{"formula": "CaAg2GeS4", "sg": "I222", "case": "+0.75% uniaxial strain along [100]", "xc": "AM05", "strain energy Es [meV/atom]": 0.196, "uniaxial normal stress (compression negative) [GPa]": 0.372}
{"formula": "AuGeAs2", "sg": "C2/m, no. 12", "case": "+3% (100) biaxial strain, out-of-plane dimension fixed", "xc": "MACE-MPA-0 (machine-learned potential)", "strain energy Es [meV/atom]": 15.09, "⟨σ∥⟩ (tension positive) [GPa]": 3.557}